crystal	symmetry	case	theory	result	measured
Mg3Ga2O6	R3m, no. 160	-	MACE-MPA-0 (machine-learned potential)	volume 12 A^3/atom	-
ordered Sb2S0.5Se2.5	C2/m, no. 12	(001) in-plane biaxial strain of -2.4%	HSE06	density of states N(E) averaged over approximately E_F ± 0.2 eV 0.097 states/eV per atom	-
TiVRh	P2/c, no. 13	(001) in-plane biaxial strain of +3%	HSE06	density of states N(E) averaged over approximately E_F ± 0.4 eV 0.633 states/eV per atom; energy relative to the unstrained structure 22.12 meV/atom; average in-plane stress (tensile positive) 8.085 GPa	-
CoNi2Sn3	P-3m1	-	PBEsol+DMFT	maximum dynamically screened moment of a d shell in the paramagnetic state 0.132 μB; largest equal-time local magnetic moment of any d shell 1.337 μB; quasiparticle mass renormalization 1.264	-
MnB	Cmcm	+1% biaxial strain in the (001) plane	PET-OMat-S (machine-learned potential)	energy relative to the unstrained structure 2.245 meV/atom; average in-plane stress (tensile positive) 4.323 GPa	-
niobium dioxide	P21/c, no. 14	-	HSE06	lattice parameter a 5.670 angstrom; b 4.837 angstrom; unit cell dimension c 5.693 angstrom; crystallographic density D_x 5.963 g/cm3; mean NN distance 1.945 angstrom; β (conventional cell) 117.0 °	NbO2 (I41/a): density = 5.9 g/cm³ (single crystal, 293 K)
W3MoGe2Si6	Pm, no. 6	+3% [010] uniaxial strain, lateral dimensions fixed	r²SCAN	density of states N(E) averaged over approximately E_F ± 0.4 eV 0.130 states/eV per atom; energy relative to the unstrained structure 16.10 meV/atom; uniaxial stress σ (positive in tension) 12.29 GPa	-
C20H16Cl4Cu4As4	P-1, no. 2	-	r²SCAN+D3(BJ)	frequency of the lowest Γ-point optical mode (negative values denote imaginary frequencies) 30.51 1/cm	-